DFT results

DFT (r2SCAN) run on InGaZnO4 in the amorphous phase, O atom (bonded to 1 In, 1 Ga and 1 Zn; 2.46 Å from the defect) at an O vacancy holding one H (charge +1; as H on metal; the missing O was bonded to 2 Ga and 1 Zn; nearest metals Zn at 2.2 Å, Ga at 2.2 Å, Ga at 2.4 Å, Zn at 2.8 Å and Ga at 3.2 Å) (remark: not checked against measurements; a learned potential made the glass; without the cell's charged background, about 0.2 eV higher per unit of positive charge; with the core hole its sign may differ) finished: O 1s binding energy shift in the initial-state approximation, relative to the O mean in the pristine film = 0.28 eV, O 1s binding energy shift in the initial-state approximation, relative to the same atom without the defect = 0.41 eV